Computed values

With PBE, we obtain for TiNiSi2 in #123 a density of states within about 0.4 eV of the Fermi level of 0.527 states/eV per atom.
Calculations on ScB2 in Cmmm with r2SCAN yield a density of states within about 0.4 eV of the Fermi level of 0.265 states/eV per atom.
Calculations on PdCoIr2Si8 in #65 with PBE yield a density of states within about 0.4 eV of the Fermi level of 0.271 states/eV per atom.
With LDA, we obtain for TiMoN2 in #164 a density of states within about 0.4 eV of the Fermi level of 0.342 states/eV per atom.
Calculations on a neutral Ru vacancy in RuO2 in Pa-3 (24-atom cell) with PBE yield a density of states within about 0.4 eV of the Fermi level of 0.630 states/eV per atom.
With LAK, we obtain for ordered Ta0.5Nb0.5C in #123 a density of states within about 0.4 eV of the Fermi level of 0.318 states/eV per atom.
With RPBE, we obtain for a neutral C interstitial in CaMgGe2Si2 in R3m (24-atom cell) a density of states within about 0.4 eV of the Fermi level of 0.164 states/eV per atom.
With r2SCAN, we obtain for a neutral Si interstitial in SnSi5C4Ge2 in P1 (24-atom cell) a density of states within about 0.4 eV of the Fermi level of 0.110 states/eV per atom.
With r2SCAN, we obtain for the Ta(Zr) defect in ordered Hf0.75Zr0.25N in #123 (1/4 substitution) a density of states within about 0.4 eV of the Fermi level of 0.313 states/eV per atom.
With PBE, we obtain for the N(O) defect in cubic double perovskite Ba2CaOsO6 (16.7% N-doped) a density of states within about 0.4 eV of the Fermi level of 0.224 states/eV per atom, a spin polarisation near the Fermi level of 23.08 %, a net spin moment of the cell of 0.828 μB and a largest spin moment on one atom of 0.530 μB.
Calculations on a neutral Ge vacancy (5-fold site) in CaBe2Ge2 in P4/nmm (30-atom cell) with LDA yield a density of states within about 0.4 eV of the Fermi level of 0.160 states/eV per atom.
With revPBE, we obtain for Hf3WAl2C2 in P3m1 a density of states within about 0.4 eV of the Fermi level of 0.352 states/eV per atom.
Calculations on Ba3Sr in Fm-3m with PBE yield a density of states within about 0.4 eV of the Fermi level of 1.445 states/eV per atom, a shear modulus (Hill average) of 3.36 GPa, a Young's modulus (Hill average) of 8.88 GPa, an energy of mixing from Sr and Ba in the Im-3m structure of 2.489 meV/atom and a Poisson's ratio (Hill average) of 0.323.
Calculations on the neutral V(Ca) defect in a sheet of Ca2CuO2Br2 (28-atom host supercell) with r2SCAN (remark: doubtful) yield a density of states within about 0.4 eV of the Fermi level of 0.230 states/eV per atom.
Calculations on the neutral C(i) defect in Ge7C in #156 (32-atom host supercell) with rev-vdW-DF2 yield a density of states within about 0.4 eV of the Fermi level of 0.164 states/eV per atom.
With r2SCAN, we obtain for the Ti(Sc) defect in C14 ScRu2 (8.33% Ti-doped) a density of states within about 0.4 eV of the Fermi level of 0.961 states/eV per atom.
Calculations on the neutral V(Si) defect (4-fold site) in YPt2Si2 in #129 (30-atom host supercell) with PBEsol yield a density of states within about 0.4 eV of the Fermi level of 0.492 states/eV per atom.
With PBEsol, we obtain for a neutral Ti vacancy in rock-salt TiN in Fm-3m (32-atom cell) a density of states within about 0.4 eV of the Fermi level of 0.396 states/eV per atom.
Calculations on the As(Se) defect (next to 2 Nb and 1 W) in a sheet of NbWS2Se2 (+1.6% in-plane biaxial strain, 8.33% As doping) with PBE yield a density of states within about 0.4 eV of the Fermi level of 0.465 states/eV per atom.
With PBEsol, we obtain for a neutral Ni-on-Co antisite in CoNiSi4 in P4/mmm (24-atom cell) a density of states within about 0.4 eV of the Fermi level of 0.173 states/eV per atom.
Calculations on In substituting for Al (site 3 of 5) in NiCuAl5 in R3m (1 in 20) with PBEsol yield a density of states within about 0.4 eV of the Fermi level of 0.392 states/eV per atom.
Calculations on the neutral N(i) defect in V2H in #141 (24-atom host supercell) with vdW-DF-cx yield a density of states within about 0.4 eV of the Fermi level of 0.526 states/eV per atom.
Calculations on Co9S8 in #139 with WC yield a density of states within about 0.4 eV of the Fermi level of 0.459 states/eV per atom.
Calculations on the W(Hf) defect in Ta2Hf2CN3 in #187 (1/8 substitution) with LDA yield a density of states within about 0.4 eV of the Fermi level of 0.308 states/eV per atom.